## HfGa$_{2}$Al in #123
r²SCAN results
volume per atom: 16.7 Å³/atom